Calculated properties

lanthanum platinum aluminum germanide (LaPtAlGe) (Cmcm) | r2SCAN+rVV10 (remark: doubtful: it includes the strain energy of another functional's geometry) | enthalpy of formation: -1.14 eV per atom
LaO6SbSn (P-31m) | DFT-r2SCAN | enthalpy of formation: -2.37 eV per atom